ωB97X-D3(BJ) predicts that gaseous ScH(OiPr)2 (name: hydridodiisopropoxoscandium) has a Hirshfeld charge on the Sc atom of 0.72 e, a Hirshfeld charge on the lone H on the central Sc of -0.25 e and a Hirshfeld charge on each isopropoxo ligand of -0.23 e.
ωB97X-D3(BJ) gives gaseous Sc(NMe2)3⁻ (doublet, anion of: tris(dimethylamido)scandium) a Hirshfeld charge on the Sc atom of 0.15 e, a Hirshfeld charge on each dimethylamido ligand of -0.38 e, a Hirshfeld spin population on the Sc atom of 0.84 and a Hirshfeld spin population on each dimethylamido ligand of 0.05.
ωB97X-D3(BJ) gives gaseous ScCl2(OtBu) (name: (tert-butoxo)dichloroscandium) a Hirshfeld charge on the Sc atom of 0.71 e, a Hirshfeld charge on each Cl atom of -0.28 e and a Hirshfeld charge on the tert-butoxo ligand of -0.15 e.